* RhSi (#62), Br_i, most stable configuration, Br on the site of a displaced Si atom, 6 Rh and 4 Si neighboring Br, host Si left off lattice positions: r2SCAN meta-GGA Bader charge on Br -0.26 e, QTAIM atomic basin volume of Br 17.2 Å³
* surface-hydroxylated (0001) α-Al2O3 (areal density of bridging OH = 15.3 nm⁻²), Br atom (bonded to Ga; accepting 2 H bonds from O; one of 3 alike) of intact adsorbed GaBr3, at a coverage of 0.73/nm²: r2SCAN on r2SCAN+rVV10 geometries ground-state q_Bader(Br) -0.53 e, Bader charge on core-ionised Br, counting the hole's positive charge 0.15 e, adsorbate's uptake of Bader electrons in response to core ionisation (overstates the charge transfer) 0.14, range (max − min) of Br 3d5/2 shifts over like atoms in the initial-state approximation 0.26 eV
* clean Rh(111) surface, Br atom (bonded to Si) of intact adsorbed SiBr4, at a coverage of 1.01/nm²: r2SCAN on r2SCAN+rVV10 geometries (remark: at best metastable, as a reacted form is lower; a charge-transfer final state, so the main line may lie higher) Bader charge on core-ionised Br, counting the hole's positive charge -0.06 e, adsorbate's uptake of Bader electrons in response to core ionisation (overstates the charge transfer) 0.93
* TaN (#187), Br_i, lowest-energy site, kick-out configuration: Br on N site with the N atom ejected, Br coordinated by 6 N and 6 Ta, host N off lattice sites: r2SCAN meta-GGA Bader charge on Br -0.75 e, QTAIM atomic basin volume of Br 14.5 Å³